## InGaO3(11-20) with an orthorhombic perovskite BaTiO3(010) overlayer
r2SCAN+rVV10 results
ideal work of separation (W_sep): 1.43 J m-2
minimum interfacial distance: 1.90 Å
dipole potential step across the interface: 0.222 eV

## Ge–HgMgS (37.5% Hg) heterointerface on Ge(110)
HSE06 with spin–orbit coupling results
valence-band edge of the first layer above that of the second layer: 1.93 eV
calculated energy gap of the first layer: 0.716 eV
calculated energy gap of the second layer: 2.36 eV

## vertical BN/MgPSe3 heterostructure of monolayers
HSE06 with r2SCAN's spin-orbit shift results
calculated energy gap of the bottom layer: 3.04 eV
calculated energy gap of the top layer: 5.65 eV

## BeSe(110) with an Ag2F(01-11) overlayer
r2SCAN+rVV10 results
remark: this method failed a lab check: work of separation
ideal work of separation (W_sep): 0.894 J m-2

## Mo3Cu/ZrO2
r2SCAN results
remark: a learned potential made the glass; this method failed a lab check: effective work function on HfO₂
effective workfunction Φ_eff: 4.02 eV

## BaSi2O5(100) with a Mo(111) overlayer
r2SCAN+rVV10 results
minimum interfacial distance: 2.23 Å
dipole potential step across the interface: 3.17 eV

## body-centered cubic W(110) with a Nb3Sn(110) overlayer
r2SCAN+rVV10 results
ideal work of separation (W_sep): 5.24 J m-2
minimum interfacial distance: 2.56 Å
contact potential Vc: -1.36 eV

## Ba2S3 (I4_1md)
r2SCAN results
net magnetic moment μ: 0.0 μ_B/atom

## Cu2Mg3As3O12 (C2/c)
r2SCAN+rVV10 results
formation energy: -1.9 eV atom⁻¹

## Hg3Li4Sb (Im-3m)
r2SCAN+rVV10 results
net magnetic moment μ: 0.0 μ_B/atom

## OsSi(100) with a HfGeO4(001) overlayer
r2SCAN+rVV10 results
ideal work of separation (W_sep): 1.48 J m-2
minimum interfacial distance: 1.85 Å
dipole potential step across the interface: -0.553 eV

## MgZn4Se5 (P3m1)
HSE06 with spin-orbit coupling where it matters, over all directions results
electron effective mass: 0.15 m_e

## Li3TaO4(010) with a NdS(100) overlayer
r2SCAN+rVV10 results
remark: this method failed a lab check: work of separation
ideal work of separation (W_sep): 0.700 J m-2

## film of CuInSe2(101) on AgScO2(0001)
r2SCAN+rVV10 with HSE06 band edges results
valence-band edge of the film above that of the substrate: 0.765 eV
conduction-band edge of the film above that of the substrate: -2.02 eV

## BaAgP(10-10) with a Ta(100) overlayer
r2SCAN+rVV10 results
remark: this method failed a lab check: work of separation
ideal work of separation (W_sep): 1.70 J m-2

## InGaP2(100) [zincblende (110)] with a LaRhO3(001) overlayer
r2SCAN+rVV10 results
ideal work of separation (W_sep): 2.03 J m-2
minimum interfacial distance: 1.90 Å
dipole potential step across the interface: -0.725 eV

## R-3m Sb(0001) on P6/mmm SrPd5(10-10)
r2SCAN+rVV10 results
ideal work of separation (W_sep): 2.45 J m-2
minimum interfacial distance: 2.47 Å
contact potential Vc: -1.10 eV

## InGaAs (43.75% In)–In0.75Al0.25As0.375P0.625 heterointerface on In0.375Al0.625As(001)
HSE06 with spin–orbit coupling results
conduction-band edge of the second layer above that of the first layer: 0.420 eV
valence-band edge of the first layer above that of the second layer: 0.361 eV
calculated energy gap of the first layer: 0.719 eV
calculated energy gap of the second layer: 1.50 eV

## MgSe(100) with a LiF(100) overlayer
r2SCAN+rVV10 results
ideal work of separation (W_sep): 0.403 J m-2
minimum interfacial distance: 2.22 Å
dipole potential step across the interface: -1.85 eV

## film of Cu3VS4(110) on CuGaS2(110)
r2SCAN+rVV10 with HSE06 band edges results
valence-band edge of the film above that of the substrate: 0.318 eV
conduction-band edge of the film above that of the substrate: 0.136 eV

## K3P(10-10) with a CoAl(110) overlayer
r2SCAN+rVV10 results
remark: this method failed a lab check: work of separation
ideal work of separation (W_sep): 0.670 J m-2

## BaCu2Se2(100) with a TiN(100) overlayer
r2SCAN+rVV10 results
remark: this method failed a lab check: work of separation
ideal work of separation (W_sep): 1.26 J m-2

## hexagonal La(0001) with a FePt(001) overlayer
r2SCAN+rVV10 results
ideal work of separation (W_sep): 3.79 J m-2
minimum interfacial distance: 2.73 Å
contact potential Vc: 1.81 eV

## SnO2(100) with an Ar(111) overlayer
r2SCAN+rVV10 results
ideal work of separation (W_sep): 0.145 J m-2
minimum interfacial distance: 3.39 Å
dipole potential step across the interface: -0.215 eV

## Si(100) with a HfC overlayer
r2SCAN results
γ_int: 1.49 J m-2

## P2/c InNbO4(010) on 4H SiC(11-20)
r2SCAN+rVV10 results
ideal work of separation (W_sep): 3.31 J m-2
minimum interfacial distance: 1.67 Å
dipole potential step across the interface: 0.131 eV

## Im-3m Na(110) on Fd-3m PrMg2(110)
r2SCAN+rVV10 results
ideal work of separation (W_sep): 0.950 J m-2
minimum interfacial distance: 3.15 Å
contact potential Vc: -0.636 eV

## ZnSe–Ge heterointerface on MgS(110)
HSE06 with spin–orbit coupling results
remark: this method failed a lab check: barrier for electrons
conduction-band edge of the second layer above that of the first layer: -0.0528 eV
experiment: the interface of Ge with ZnSe: conduction band offset 0.51 eV (in size, average value, amorphous and crystalline Ge, photoemission)

## Fm-3m Al(111) on R-3 ZnGeO3(0001)
r2SCAN+rVV10 results
remark: this method failed a lab check: work of separation
ideal work of separation (W_sep): 0.952 J m-2

## monoclinic Ga2O3(100) with an AlAs(110) overlayer
r2SCAN+rVV10 results
ideal work of separation (W_sep): 0.832 J m-2
minimum interfacial distance: 1.82 Å
dipole potential step across the interface: 0.577 eV

## LiF(100) with a K(100) overlayer
r2SCAN+rVV10 results
minimum interfacial distance: 3.09 Å
dipole potential step across the interface: 0.937 eV

## SrAgP(10-10) with a MgO(100) overlayer
r2SCAN+rVV10 results
ideal work of separation (W_sep): 0.487 J m-2
minimum interfacial distance: 2.35 Å
dipole potential step across the interface: -0.702 eV